Calculations on Ca4GeP4 (P42/nmc) with r2SCAN + spin-orbit coupling (remark: The undoped crystal's own electrons and holes change the coefficient by 10 μV/K or more up to 10¹⁹ per cm³ at 600 K and up to 10²⁰ at 900 K, and the second set's often at heavier doping and lower temperature too. Those values, of which some even have their sign reversed, hang on the gap, and on giving electrons and holes the same relaxation time. r2SCAN usually makes a gap too narrow. HSE06 gives these bands a gap of 0.79 eV) yield a undoped Seebeck coefficient with scattering by density of states (300 K) of -627 μV/K, a undoped Seebeck coefficient with scattering by density of states (600 K) of -360 μV/K and a undoped Seebeck coefficient with scattering by density of states (900 K) of -268 μV/K.
Calculations on Ag2HgGeTeSe3 (Cm) with r2SCAN + spin-orbit coupling (remark: The undoped crystal's own electrons and holes change the coefficient by 10 μV/K or more up to 10¹⁹ per cm³ at 300 K, up to 10²⁰ at 600 K and up to 10²⁰ at 900 K, and the second set's often at heavier doping and lower temperature too. Those values, of which some even have their sign reversed, hang on the gap, and on giving electrons and holes the same relaxation time. r2SCAN usually makes a gap too narrow. HSE06 gives these bands a gap of 0.35 eV) yield a undoped Seebeck coefficient with scattering by density of states (300 K) of -100 μV/K, a undoped Seebeck coefficient with scattering by density of states (600 K) of -59 μV/K and a undoped Seebeck coefficient with scattering by density of states (900 K) of -43 μV/K.